Calculated properties

With r²SCAN+rVV10, we obtain for one rhenium atom adsorbed on a 1T-phase SnS₂ monolayer (remark: this method missed its lab check on metal adatoms; a lower site may have been missed; the adatom is metastable, as it's lower once it enters or rearranges the surface; may depend on the cell and k-mesh) an adsorption energy referenced to the isolated gas-phase atom (negative if bound) of -4.732 eV.
With r²SCAN+rVV10, we obtain for the band of the O-C stretch of CH3 bonded to O (3 modes per cell) at the reacting site after the step O-H* + Si(nPr)(OMe)3 → O-Si(nPr)(OMe)2* + MeOH on amorphous SiO₂ with 4.1 OH/nm² (slab model with a cell area of 1.5 nm²) (remark: one small patch, and a learned potential made the glass; the product may have lower forms) an average interatomic distance in the bonds that stretch of 1.437 Å, an interatomic force constant along the bond axis, from the Cartesian Hessian of 19.5 eV/Å² and an assigned motion's contribution to the vibrational band of 35 %.
With BEEF-vdW on rescaled rev-vdW-DF2 geometries, we obtain for S-doped Mo(111) (one substitutional dopant, site 5.2 Å below the surface) (remark: the same calculation in rev-vdW-DF2 missed its lab check on pure metals) a reaction energy for substituting S for Mo, consuming H₂S(g) and releasing H₂(g) and Mo(s) of 1.64 eV.
Calculations on v_O-Ga_Zr in baddeleyite (ZrO₂) (charge -2, spin 1/2, on the O site with 3 Zr at a mean 2.09 Å, about C1 symmetry, nucleus: Zr with 7 O at 2.09 to 2.27 Å, 3.36 Å from the atom with the most spin) with DD-PBE0 on HSE06 geometries (remark: not checked against measurements) yield a CQ(⁹¹Zr) of -21.4 MHz.
Calculations on an O atom (bonded to 3 Ga at 1.84 to 1.98 Å) in In-Ga-Zn oxide (amorphous, 2:3:1 metal atomic ratio) (defect-free, melt-quenched sample 5) with HSE06 on r²SCAN geometries (remark: such values missed their lab check; a learned potential made the glass) yield an oxygen-17 quadrupolar coupling C_Q of 6.13 MHz.
With RPBE//rev-vdW-DF2, we obtain for the reaction Ir(Me-amd)(CO)2* + O* → Ir(Me-amd)(CO)* + CO2* on Ir(111) precovered with 7.4 O per nm² (1.61 nm² cell, Me-amd: N,N'-dimethylacetamidinate) (remark: the barrier may be too high, as the path starts above the reactants' lowest state; the barrier may be too low, as DFT didn't follow the whole path; DFT didn't follow the whole path) an energy barrier measured from the isolated adsorbed reactants of 1.50 eV.
Calculations on an additional Cl atom in a-Ta₅₀C₂₅N₂₅ (mean of all supercells, at the rate-limiting saddle of the lowest-barrier percolating path) with DFT-r2SCAN (remark: a learned potential made the glass) yield a d_min(Cl–host) of 2.36 Å and a Cl coordination number of 8.
Calculations on the reaction Zr(CH3O)* → Zr* + CH3O* on Si-terminated ZrSi2(021) (axes c < a < b) with harmonic transition-state theory on optB88-vdW//rev-vdW-DF2 (remark: the same calculation in rev-vdW-DF2 missed its lab check on barriers; a much lower path may exist) yield a lg(k_fwd/s⁻¹) at 200 °C of -6.3, a lg(k_fwd/s⁻¹) at 300 °C of -3.2, a lg(k_fwd/s⁻¹) at 400 °C of -1.0 and a common logarithm of the rate constant of the back reaction in s⁻¹ per site, at 300 °C and unit coverages of 2.0.
With r²SCAN+rVV10, we obtain for polar orthorhombic (Pca21) HfO2 with Y on 12.5% of the cation sites and compensating vacancies on 3.12% of the O sites, with the dopants clustered on neighbouring sites (stress-free, Hf28Y4O62 cell, uniform polarization reversal through the tetragonal structure) a cell volume per cation at the saddle point of 33.69 Å³ and a computed band gap (at the transition state) of 4.66 eV.
With transition-state theory with Eckart tunneling on ωB97M-V//ωB97X-D3(BJ), we obtain for the gas-phase protolysis MoOCl4 + CH3CH2OH → MoO(CH3CH2O)Cl3 + HCl (remark: this method missed its lab check on rates) a log10 per-collision reaction probability (HPL, 100 °C) of -5.6, a log10 per-collision reaction probability (HPL, 200 °C) of -5.6, a log10 per-collision reaction probability (HPL, 300 °C) of -5.6 and a log10 per-collision reaction probability (HPL, 400 °C) of -5.6.
Calculations on Sn at the (112̄3)[11̄00] symmetric tilt grain boundary of hcp Ru (most open Ru substitutional site, solute coverage 1/0.83 nm⁻²) with DFT-r2SCAN (remark: this method missed its lab check) yield an E_seg relative to a substitutional site in bulk Ru (negative if bound) of -1.34 eV.
With RPBE, we obtain for interfacial Zn at coincident Mo(110)/3C-SiC(111) (Si-terminated) (solute coverage 1 atom per 0.84 nm², 6:5 coincidence cell, 19.5° rotation, SiC strained 2.3% and 0.2%) (remark: not checked against measurements; an idealized interface, with no sites tried inside the SiC) an E_seg at the most favorable segregation site, relative to a substitutional site in bulk Mo (negative if bound) of -0.06 eV.
With LAK on r²SCAN geometries, we obtain for InSb (F-43m) with Si on 3.12% of the Sb sites (4.5×10²⁰ cm⁻³) (periodic array of neutral dopants, at the undoped r2SCAN+rVV10 lattice, no spin-orbit coupling) (remark: not checked against measurements) an εv − εF for the undoped host with a jellium background at matched hole concentration of 0.198 eV.
With binary-encounter-Bethe (BEB) theory on G0W0 levels//ωB97X-D3(BJ), we obtain for gaseous CH2ClI (name: chloroiodomethane) (remark: not checked against measurements) an electron energy at the ionization cross section maximum of 62 eV.
With PBE0-D3(BJ)/SMD//B3LYP-D4, we obtain for the aqueous cleavage of the In-P bond of In(OH)2(H2O)-PH2 (a cluster model of InP) by H2SO4 (3 further explicit waters, etchant at 1 mol/L, its parts already together, a path on which the metal first binds the new group) (remark: this method missed its lab check; includes the metal's uptake of water; the metal may hold too few waters) a free energy ΔG at 25 °C of the first activated complex, for transfer of H, taking the separated reactants as zero of -17.6 kJ/mol, a relative Gibbs free energy of INT1 vs. separated reactants (bond intact, no new non-water group on the metal, 25 °C) of -49.5 kJ/mol, a ΔG_TS2 relative to the free reactants (In-O bond forming, T = 25 °C) of -17.6 kJ/mol and a Gibbs free energy of TS3 (In-P bond cleavage) relative to the separated reactants at 25 °C of -31.4 kJ/mol.
With LAK on r²SCAN geometries, we obtain for a Ga atom (bonded to 5 O; 3.24 Å from the defect) at an O vacancy (charge 0; the missing O was bonded to 3 In and 1 Zn; nearest metals In at 1.9 Å, In at 2.2 Å, Zn at 2.5 Å, In at 2.6 Å and Ga at 3.2 Å) in In-Ga-Zn oxide (amorphous, 4:1:1 metal atomic ratio) (remark: such values missed their lab check; a learned potential made the glass) a ⁷¹Ga quadrupole coupling C_Q (eQV_zz/h) of -17.2 MHz.
With PBEsol + non-self-consistent spin-orbit coupling on rescaled r²SCAN geometries, we obtain for a freestanding 0.83 nm thick membrane with (101̄0) surface orientation, made of Al₃Ir [No. 194] (7 atomic layers, symmetric Al termination) a density of states at the Fermi level of 0.245 states/(eV atom).
Calculations on a Se_F center in sellaite (MgF₂) with DFT-HSE06 (remark: not checked against measurements) yield a ZPL (h⁺ capture at q = -1) of 5.84 eV, a relaxation energy for hole capture in charge state -1 of 2.02 eV, an avg. phonon energy (h⁺ capture at q = -1) of 45 meV, a S (Huang–Rhys, lower bound) for h⁺ capture at q = -1 of 45.0, a crossing-point barrier for nonradiative multiphonon hole capture by the center in charge state -1 of 1.81 eV and a free-to-bound emission peak (radiative hole capture, initial q = -1) of 3.82 eV.
Calculations on the surface reaction CH₂OH* → HCHO* + H* over θ-CuAl₂(101) (Al/Cu termination) with optB88-vdW//rev-vdW-DF2 (remark: not checked against measurements) yield a ΔEr (each adsorbed species calculated separately) of -0.58 eV.
Calculations on gaseous BMe2(OtBu) (name: (tert-butoxy)dimethylborane) with binary-encounter-Bethe (BEB) theory on Hartree-Fock orbitals with an ωB97M-V threshold (remark: this method missed its lab check) yield a peak total electron-impact ionisation cross-section of 19.2 Å².
With PBEsol (partly with r²SCAN force constants) + T-matrix and Boltzmann transport, we obtain for interstitial Si in alpha-Al2O3 [R-3c] (charge +2, no free-carrier scattering, 1e20 defects/cm³, averaged over directions) (remark: the same calculation in r2SCAN missed its lab check on dopants that give free carriers; the defect's scattering is probably a little low) a κL at 200 K of 37.3 W/m-K, a κL at 400 K of 18.3 W/m-K and a κL at 600 K of 12.9 W/m-K.
Calculations on a Ga atom (with a share of the trapped electrons; neighbours O at 1.85, 1.86 and 1.93 Å; nearest metal Ga at 2.37 Å; 2.02 Å from the defect) at an O vacancy (charge 0; the missing O was bonded to 2 Ga and 1 Zn; nearest metals Ga at 1.0 Å, Ga at 2.0 Å, Zn at 2.4 Å, Zn at 3.1 Å and Zn at 3.6 Å) in In-Ga-Zn oxide (amorphous, 1:3:6 metal atomic ratio) with DFT-r2SCAN (remark: not checked against measurements; a learned potential made the glass; with the core hole its sign may differ) yield a Ga 1s XPS binding energy shift (initial-state approximation) referenced to the mean of all Ga sites in the defect-free film of -0.18 eV and a ΔEB(Ga 1s, initial state) with respect to the same site in the defect-free cell of 0.04 eV.
Calculations on a Cᵢ center in TiSi₂ [No. 63] (energetically preferred site, relative to C in diamond) with PBEsol on rescaled r²SCAN geometries (remark: not checked against measurements) yield a dissolution energy neglecting zero-point vibrations of 2.46 eV.
With LAK ΔSCF on r²SCAN geometries, we obtain for an O atom (neighbours Zn at 1.90 Å (which has 4 O), In at 2.14 Å (5 O), In at 2.17 Å (6 O), In at 2.48 Å (7 O); 3.91 Å from the defect) at an O vacancy holding one H (charge -1; as H on metal; the missing O was bonded to 3 In; nearest metals In at 1.9 Å, In at 2.0 Å, In at 3.4 Å, In at 3.5 Å and Zn at 3.5 Å) in amorphous In-Zn oxide (In:Zn = 5:1) (remark: not checked against measurements; a learned potential made the glass; it may ionize in a larger cell; metals trap two of the electrons, and in HSE06 such forms are almost never as stable as charge +1; without the cell's charged background, about 0.2 eV higher per unit of positive charge) an O 1s core-level binding energy shift relative to the O average in the defect-free film of -0.90 eV.